Within r2SCAN+rVV10, La6PtAs2S3 (space group C2/m) is found to have a resistivity–mean free path product along the worst axis of 51.7 ×10⁻¹⁶ Ω m² and a transport spin polarization of 3 %.
Within r2SCAN, Al3CuPt4Sr2 (space group P-4m2) is found to have an absolute value of the nuclear quadrupole coupling constant of copper of 2.49 MHz and a highest Cu NQR frequency of 1.24 MHz.